Computed values

- Yb3LuCo8 [P-4m2]: HSE06 (remark: doubtful: it includes the strain energy of another functional's geometry) E_mix (ref. YbCo2 and LuCo2, both Fd-3m) 2.264 meV atom⁻¹